Simulation summary

When a P atom occupying a N lattice site in MnN in I4/mmm (1 out of 16) is calculated with r2SCAN, the electronic DOS in a window of about ±0.4 eV centered on the Fermi energy is 0.301 states/eV per atom, the DOS spin polarization near EF is 2.25 % and the largest atomic spin magnetic moment is 3.568 Bohr magnetons.
When a C atom occupying a B lattice site (9-fold site) in B4Fe3 in Immm (1 out of 20) is calculated with r2SCAN, the electronic DOS in a window of about ±0.4 eV centered on the Fermi energy is 0.442 states/eV per atom, the DOS spin polarization near EF is -31.62 %, the M_tot per cell is 26.32 Bohr magnetons and the largest atomic spin magnetic moment is 2.132 Bohr magnetons.